Calculations on NbRhIrIn (space group I-4m2, tetragonal) with DFT-r2SCAN yield a R(450 nm) of 57 %, a R(550 nm) of 54 %, a R(633 nm) of 52 % and a R(650 nm) of 51 %.

With DFT-r2SCAN, we obtain for BaCu4As3 (space group P4/mmm, tetragonal) a R(450 nm) of 21 %, a R(550 nm) of 35 %, a R(633 nm) of 53 % and a R(650 nm) of 54 %.

Calculations on LaRuSb2 (space group P4/nmm, tetragonal) with r2SCAN+rVV10 yield a R(450 nm) of 45 %, a R(550 nm) of 46 %, a R(633 nm) of 52 % and a R(650 nm) of 53 %.

With DFT-r2SCAN, we obtain for CaScGa (space group P4/nmm) a R(450 nm) of 52 %, a R(550 nm) of 46 %, a R(633 nm) of 45 % and a R(650 nm) of 46 %.

Calculations on SrPd4In (space group F-43m, cubic) with DFT-r2SCAN yield a R(450 nm) of 64 %, a R(550 nm) of 61 %, a R(633 nm) of 63 % and a R(650 nm) of 64 %.

Calculations on CaRhZnGa2 (space group I-4m2, tetragonal) with DFT-r2SCAN yield a R(450 nm) of 42 %, a R(550 nm) of 58 %, a R(633 nm) of 60 % and a R(650 nm) of 62 %.

Calculations on AcAg2Ge2 (space group I4/mmm, tetragonal) with DFT-r2SCAN yield a R(450 nm) of 44 %, a R(550 nm) of 43 %, a R(633 nm) of 44 % and a R(650 nm) of 44 %.

Calculations on WNi4 (space group I4/m) with DFT-r2SCAN yield a R(450 nm) of 65 %, a R(550 nm) of 63 %, a R(633 nm) of 59 % and a R(650 nm) of 59 %.

Calculations on YIn2Al (space group P4/mmm, tetragonal) with DFT-r2SCAN yield a R(450 nm) of 69 %, a R(550 nm) of 73 %, a R(633 nm) of 68 % and a R(650 nm) of 68 %.

Calculations on Ta10Ge7 (space group P-31m, trigonal) with DFT-r2SCAN yield a R(450 nm) of 48 %, a R(550 nm) of 53 %, a R(633 nm) of 57 % and a R(650 nm) of 57 %.

With DFT-r2SCAN, we obtain for Ca2RhIn3 (space group P6_3/mmc, hexagonal) a R(450 nm) of 58 %, a R(550 nm) of 55 %, a R(633 nm) of 60 % and a R(650 nm) of 60 %.

With r2SCAN+rVV10, we obtain for Sc2ZrTe4 (space group C2/m, monoclinic) a R(450 nm) of 36 %, a R(550 nm) of 32 %, a R(633 nm) of 32 % and a R(650 nm) of 32 %.